Calculated properties

Q: What does r2SCAN+D3(BJ) give for CInSc2Y [P4/mmm, No. 123]?
A: The average DOS within approximately ±0.4 eV of the Fermi level is 0.240 states/eV per atom.

Q: What does vdW-DF2 give for Al_Zn (site 1 of 2) in MgRh4TiZn2 [P4/mmm, No. 123] (1 out of 8) (remark: doubtful: it includes the strain energy of another functional's geometry)?
A: The substitution energy is -1.75 eV.

Q: What does r2SCAN give for Al4MoTi [Imma, No. 74]?
A: The magnetic moment per atom is 0.08 μ_B/atom.

Task: estimate the PBEsol result for Va_Si^0 (site 5 of 11) in CGe4Si11 [Cm, No. 8] (supercell of 32 atoms).
Answer: average nearest-neighbor outward relaxation at the defect site -0.387 Å and largest displacement magnitude among host-lattice atoms 1.046 Å

Task: estimate the r2SCAN result for Se_N in HfN2Ti [R-3m, No. 166] (1 out of 14) (remark: doubtful).
Answer: substitution energy 4.58 eV

Q: What does B1WC give for As substituting for P (site 2 of 2) in Sr8AuP5 [I-4] (1 in 10)?
A: The calculated widest gap in the density of states around EF is 1.914 eV and the calculated E_LUMO − E_HOMO is 1.914 eV.

Task: estimate the HSE06 result for the (001) surface of FePt2 [I4/mmm] (5.7 Å film).
Answer: average DOS within approximately ±0.2 eV of the Fermi level 0.397 states/eV per atom, degree of spin polarisation around EF -27.37 % and max. atomic spin moment ms 3.587 Bohr magnetons

Task: estimate the HSE06 result for a neutral Te vacancy (next to 1 Hg, 1 Pb and 2 Zn) in PbHgZn2Te4 [Pmm2] (32-atom cell, from the pure elements).
Answer: ΔEf 1.32 eV